compound	symmetry	system	theory	remark	result
Cd3Hg2S2Te3	R3m	-	PET-OMat-S (machine-learned potential)	-	formation enthalpy -0.34 eV per atom
Ba7Al13 intermetallic	P-3m1	-	DFT-LDA	-	density of states within about 0.4 eV of the Fermi energy 0.485 states/eV per atom
ScZrSnC (scandium zirconium tin carbide)	P-6m2	nitrogen-for-carbon substitution, 1 out of 8	HSE06 hybrid DFT	-	density of states within about 0.4 eV of the Fermi energy 0.277 states/eV per atom
ordered Ca4Sb2.5P0.5	I-4	neutral missing calcium atom (site 2 of 2), calculated in a cell of 28 atoms	r2SCAN meta-GGA	-	average outward displacement of the defect's nearest neighbors -0.267 Å; maximum displacement of a host atom from its unrelaxed position 1.821 Å
Sc4PdGa3 intermetallic	Pmm2	neutral missing gallium atom (site 1 of 3), 32-atom supercell, referenced to the pure elements	PET-MAD-S 1.6 (machine-learned potential)	-	ΔE_f 2.00 eV
Sn4PtSe10	P-3m1	-	HSE06 hybrid DFT	-	calculated width of the largest electronic gap close to E_F 0.505 eV; calculated E_LUMO − E_HOMO 0.505 eV
ScTiIrNi	F-43m	-	DFT-LDA	-	density of states within about 0.2 eV of the Fermi energy 0.894 states/eV per atom; mean magnitude of the group velocity on the Fermi surface 3.329 10⁵ m/s
Ta2N	P-31m	(10-11) surface, 13.4 Å film	vdW-DF-cx	-	density of states within about 0.2 eV of the Fermi energy 0.539 states/eV per atom
RuPd2NiGe2 (ruthenium palladium nickel germanide)	P4_2/nmc	(100) surface, 7.3-Å-thick slab	HSE06 hybrid DFT	-	calculated band gap E_g 0.00 eV
RbMnAs (rubidium manganese arsenide)	P4/nmm	neutral missing arsenic atom, calculated in a cell of 24 atoms	DFT-LDA	doubtful: this method may have relaxed the cell to another structure than the given one	density of states within about 0.4 eV of the Fermi energy 0.440 states/eV per atom; spin polarization near the Fermi level -2.27 %; total magnetic moment per cell 0.275 μB; maximum site-projected spin moment 4.048 μB
KInO2 (potassium indium oxide)	R-3m	neutral interstitial lithium atom, 28-atom supercell, referenced to the pure elements	DFT (PBEsol)	-	ΔE_f 1.08 eV
Pd2Ni intermetallic	I4/mmm	neutral interstitial hydrogen atom, supercell of 27 atoms, under palladium-rich conditions	DFT (PBEsol)	-	ΔE_f -0.13 eV
TiPtAl5 intermetallic	P4/mmm	silicon-for-aluminum substitution (12-fold site), 1 out of 20	r2SCAN meta-GGA	-	density of states within about 0.4 eV of the Fermi energy 0.456 states/eV per atom
SrIrNiSb2	-	(100) film, about 11 Å thick (on the ordered crystal's own axes)	optB88-vdW	-	work function 4.15 eV
Ag1 Cu1 In1 Ni2 Sn1	Amm2	-	DFT (PBEsol)	-	calculated band gap E_g 0.00 eV
NaTaN2 (sodium tantalum nitride)	I-42d	-	DFT (PBEsol)	doubtful	hole conductivity effective mass (directional harmonic mean) 1.323 m_0